{"compound": "Bi2Te3 (bismuth telluride)", "space_group": "R-3m, rhombohedral", "method": "PET-OMAD-S+D3(BJ) (machine-learned potential)", "lowest Γ-point phonon frequency excluding acoustic modes (imaginary reported as negative) [1/cm]": 45.60}